Computed values

Within DFT (PBEsol), the band of the antisymmetric C-H stretch of CH3 bonded to In (4 modes per cell) at the reacting site after the step Hf-O-H* + InMe3 → Hf-O-InMe2* + CH4 (earlier: HfCl4 binds at O-H and loses Cl as HCl, then H2O replaces the grafted group's Cl with OH, releasing HCl (three times)) on (101)-oriented alpha-cristobalite SiO2 with 4.9 Q3 Si-OH surface sites per nm² (lateral cell size 1.6 nm²) (remark: such values missed their lab check in r2SCAN+rVV10; noisy force constants; the product may have lower forms) is found to have an intensity-weighted centroid of the harmonic frequencies of 3070 1/cm. Within DFT (r2SCAN), the H_i-La_Hf associate in o-hafnium oxide in Pca2_1, #29 (charge -2, C1 symmetry, local vibrational mode: the highest of 3) is found to have a ν_harm of 1483 1/cm and a harmonic vibrational frequency of the deuterated defect (H → D) of 1061 1/cm.